DFT results

Pd₈Ta(1 0 0) surface (space group I4/mmm, #139), film 16.5 angstroms in thickness / v2-sregTM / near-Fermi-level density of states (DOS, window half-width ≈ 0.2 eV): 0.881 states/eV per atom